DFT results

InS, sheet, -1.2% uniaxial strain along a shortest lattice vector
functional: PBE+D3(BJ)+SOC
CBM depth below vacuum: 4.3 eV

beta-germanium nitride (P63/m, #176), started as P63/m
functional: GGA-PBE
cell volume per atom: 13 Å³/atom

CaCdCo5Zn5 (P3m1, #156)
functional: MACE-MPA-0 (machine-learned potential)
remark: without LO-TO splitting
highest optical phonon frequency at Γ: 296 cm⁻¹

WMo2 (Fmmm, #69), +3% uniaxial strain along [001]
functional: EAM (force field)
strain energy: 14.94 meV atom⁻¹
uniaxial stress (tension positive): 10.17 GPa

Zn3Te2S (Cmc21, #36)
functional: GGA-PBEsol
orientationally averaged effective hole mass (harmonic average): 0.310 m0

layered lithium niobite, +1% biaxial strain in the (0001) plane, other dimensions held
functional: GW (G₀W₀@PBE)
calculated E_gap: 2.3 eV

AlBNP (P-6m2, #187), +4.5% shear strain between [1-100] and [11-20]
functional: PBE+D3(BJ)
strain energy: 12.38 meV atom⁻¹
shear stress: 6.297 GPa

Ga4Al4N7As (Pm, #6), -0.8% uniaxial strain along [100]
functional: PET-OMat-S (machine-learned potential)
strain energy: 0.605 meV atom⁻¹
uniaxial stress (tension positive): -1.945 GPa